formula, space group, theory, Voigt–Reuss–Hill shear modulus [GPa], Hill-averaged Young's modulus [GPa], c11 [GPa], c12 [GPa], c13 [GPa], c33 [GPa]
ReCu2Zn, "P4/mmm, No. 123", MACE-MPA-0 (machine-learned potential), 57.57, 156.8, 309.2, 141.0, 149.2, 222.3